DFT results

DFT (r2SCAN) gives the (001) facet of Pt2Cu in I4/mmm, #139 (11.2 Å thick layer) a surface energy of 1.99 J m-2. SevenNet-0+D3(BJ) (machine-learned potential) predicts that the (110) surface of K5H3F2 in C2/m (14.6 Å film) has a surface energy of 0.54 J m-2.